## triclinic Ba₆Nb₂O₁₁ (P1)
r²SCAN results
remark: signs depend on the cell's orientation
electro-optic coefficient r22: 1.10 pm/V
electro-optic coefficient r21: 0.64 pm/V
electro-optic coefficient r32: -0.55 pm/V
electro-optic coefficient r52: 0.48 pm/V
electro-optic coefficient r61: 0.45 pm/V
electro-optic coefficient r13: 0.40 pm/V

## hexagonal LiClO₄·3H₂O (P6₃mc)
r2SCAN and r2SCAN+rVV10 results
remark: signs depend on the cell's orientation
electro-optic coefficient r33: 1.76 pm/V
electro-optic coefficient r13: -0.73 pm/V
electro-optic coefficient r51: -0.40 pm/V